Simulation summary

compound  symmetry  method  result
BaGe7P12  R-3  r²SCAN+rVV10  K_0 52 GPa
PtRb₂Se₂  Immm, #71  vdW-DF-cx  net spin moment 0.00 Bohr magnetons per atom
BiCoS₃  Pnma, #62  HSE  calculated energy band gap 0.86 eV
Bi₂CoFeO₆  P2/c, #13  r²SCAN+U  average volume per atom 14.1 Å³ per atom